Computed values

DFT-HSE06 gives the (001) facet of V2MoGe6 (vanadium molybdenum germanide) (C222) (13.2 Å thick) a magnetic moment per atom of 0.51 Bohr magnetons per atom.
DFT-PBEsol predicts that the (001) facet of MoGaO3 (molybdenum gallium oxide) (C2/c) (7.8 Å thick) (remark: not the ground state) has a magnetic moment per atom of 0.19 Bohr magnetons per atom.
DFT (LDA) gives a (0001) film of CoNi2 (about 12 Å thick ({111} on the underlying cubic axes)) a magnetic moment per atom of 1.02 Bohr magnetons per atom.
HISS gives intermetallic CoAu5InSn (Pm) a magnetic moment per atom of 0.25 Bohr magnetons per atom.
HSE03 gives ilmenite-type sodium manganese trichloride(0001) (12.3 Å thick) a magnetic moment per atom of 1.00 Bohr magnetons per atom.
DFT-HSE06 gives intermetallic Ni5PdFe2 (I4/mmm) a magnetic moment per atom of 1.47 Bohr magnetons per atom.
DFT-PBEsol predicts that intermetallic FeCoNi3Pt3 (C2/m) has a magnetic moment per atom of 1.00 Bohr magnetons per atom.
HISS gives Fe2Ba2OSe2F2 (I4/mmm) a magnetic moment per atom of 0.89 Bohr magnetons per atom.
DFT-HSE06 predicts that UMo2O6 (C2/m) has a magnetic moment per atom of 0.22 Bohr magnetons per atom.
vdW-DF-C09 gives the (110) facet of MnAlSi (manganese aluminum silicide) (I4mm) (6.4 Å thick) a magnetic moment per atom of 0.44 Bohr magnetons per atom.
HSE12s predicts that FeGaGe (Fddd) has a magnetic moment per atom of 0.74 Bohr magnetons per atom.
optPBE-vdW gives GdRu2B2 (gadolinium ruthenium boride) (Fddd) a magnetic moment per atom of 1.40 Bohr magnetons per atom.
DFT-r2SCAN gives intermetallic MnFe3Co3 (Fmm2) a magnetic moment per atom of 2.46 Bohr magnetons per atom.
PBEsol+SOC gives MoInO4 (P21/c) a magnetic moment per atom of 0.17 Bohr magnetons per atom.
PBEsol+SOC gives intermetallic CrNi5 (P4/mmm) a magnetic moment per atom of 0.33 Bohr magnetons per atom.
DFT-r2SCAN predicts that intermetallic Fe2Pd2Ni5 (C2/m) has a magnetic moment per atom of 1.15 Bohr magnetons per atom.